* RbSb (space group P21/c), (010) surface, 10.7 Å film: HSE06 calculated band gap 0.23 eV; vs observed: bulk RbSb (phase not stated): band gap 0.88 eV
* (001) Ti3W surface (space group Cmcm, orthorhombic), film 6.6 angstroms in thickness: HSE06 calculated band gap 0.00 eV